First-principles data

Compound & System & Method & Shortest Na-Cu distance from the solute [Å] & Bader charge of the Na solute [e] & Voronoi volume of the Na solute [Å³] \\
\hline
Na segregated at the Σ3 (111)[1$\bar{1}$0] symmetric tilt grain boundary in fcc Cu & most favorable segregation site, 1 solute per 0.66 nm² & DFT-r2SCAN & 2.60 & 0.74 & 12.5 \\